Calculated properties

PBE predicts that AuCuSn$_{2}$ (space group Pnnm, No. 58) (+1% uniaxial strain along [001]) has a longest Au–X distance (X = first-shell neighbor) of 2.873 Å and a mean strain normal to the load axis of -0.358 %.